Calculated properties

r2SCAN meta-GGA gives Ti5Ge4 (space group Pnma, #62) (at a temperature of 600 K) (remark: metallic, and in good metals electrons carry most of the heat; by PBEsol, their part is 6.9 W/(m K) at 300 K; the lattice part leaves out scattering by electrons, so may be too high) a phonon thermal conductivity of 2.8 W/(m·K), a lattice contribution to thermal conductivity in the isotopically pure limit of 2.8 W/(m·K), a polycrystalline lattice thermal conductivity (100 nm grain size) of 2.3 W/(m·K), a phonon thermal diffusivity of 1.1 mm²/s, a ρc_v of 2.53 MJ/(m³ K) and a heat-capacity-weighted mean anharmonic linewidth relative to frequency (%) of 1.3.